| compound | symmetry | system | method | remark | migration barrier for Li by vacancies in all three directions, by HSE06 [eV] |
|---|---|---|---|---|---|
| Li2MnSnO4 | P41 | ion: Li, by: vacancy, directions: 3 | a search for hops corrected in HSE06 (with a learned potential, which alone relaxed some or all structures) | here with no correction for the supercell's size | 0.22 |